DFT results

* TaV3O6 (R3), gap: HSE06, wavelength: 204, period: 106, width: 32, height: 158: Meep, on r2SCAN+U with the gap of HSE06 extinction ratio of the wire grid at 204 nm 18.9 dB, TM transmittance of the wire-grid polarizer at 204 nm 31 %